TPSS run on SnS2 (space group Fd-3m) finished: calculated band gap = 1.35 eV; vs experiment: SnS2 (P-3m1): band gap = 2.28 eV (single crystal, 300 K, indirect, XPS and IPES)
PET-MAD-S 1.6 (machine-learned potential) run on aluminum nitride, (10-10) face, film thickness 10.8 Å finished: specific surface energy = 2.36 J/m2
PBE+D3 run on zinc tin antimonide, (110)-oriented film, t ≈ 9 Å, outermost Sb atoms replaced with P finished: electron affinity χ = 4.55 eV
HSE06@PBE run on low quartz (silica), (0001) face, film thickness 5.5 Å finished: ionization energy = 9.65 eV; vs experiment: SiO2 (amorphous): ionisation energy = 9.4 eV
r2SCAN+D3(BJ)+SOC run on MoPdS6Ti (space group Cm, monoclinic), As_S center (site 4 of 6), 1-in-18 replacement finished: density of electronic states g(E) within roughly 0.4 eV on either side of the Fermi level = 0.242 states/eV per atom
HSE06 hybrid DFT run on Al2B3N4P (space group Cm, monoclinic), neutral V_N center (next to 2 B), supercell of 30 atoms finished: calculated E_LUMO − E_HOMO = 0.000 eV
SevenNet-0+D3(BJ) (machine-learned potential) run on tsumoite (bismuth monotelluride), Br_Te center (site 2 of 3), 1-in-18 replacement finished: ΔE_sub = -0.74 eV
DFT-LDA run on CdI2-type tin diselenide finished: E_f = -0.32 eV atom⁻¹; vs experiment: formation enthalpy = -124.7 kJ/mol (298 K)
WC run on C2Mo3N2Ti (space group P-3m1, trigonal), P_C center, doped with 25% phosphorus finished: density of electronic states g(E) within roughly 0.4 eV on either side of the Fermi level = 0.372 states/eV per atom
WC run on Ge2Si2VW (space group Cmmm, orthorhombic), (010) face, film thickness 8.0 Å finished: work function = 4.44 eV
r2SCAN meta-GGA run on B4CrTi (space group P6/mmm, hexagonal), C_B center, doped with 25% carbon finished: lattice parameter a = 2.929 angstrom, c = 6.595 angstrom, average of the 3 shortest interatomic distances from the doping site = 1.692 angstrom, relative variation of the volume per atom = -0.414 %
PBE+D3(BJ) run on NbWSe4 (space group C2/m), sheet, 2 layers finished: work function = 5.39 eV
r2SCAN meta-GGA run on NbO8Ti2W (space group Immm, orthorhombic), (001) face, film thickness 3.4 Å finished: density of electronic states g(E) within roughly 0.2 eV on either side of the Fermi level = 0.506 states/eV per atom
DFT (PBE) run on wurtzite zinc telluride (space group P6_3mc, hexagonal), (10-10) face, film thickness 3.8 Å finished: specific surface energy = 0.18 J/m2; vs experiment: ZnTe (F-43m): surface energy = 0.56 J/m² ((110) face, fracture energy, fracture experiments)
DFT (PBEsol) run on Mg4SnGeSi2N8 (space group P1), B substituting for Si (site 1 of 2), 1 in 4 finished: calculated largest eigenvalue gap in the neighborhood of the Fermi level = 2.463 eV, calculated E_LUMO − E_HOMO = 0.000 eV
DFT (PBEsol) run on SrAl2Si2 (space group P-3m1), (10-11) surface, 9.7 Å film finished: density of electronic states g(E) within roughly 0.2 eV on either side of the Fermi level = 0.065 states/eV per atom